## Li7Mn4IrO12 in C2
r2SCAN results
mean distance between the iridium site and the 6 closest atoms: 2.075 Å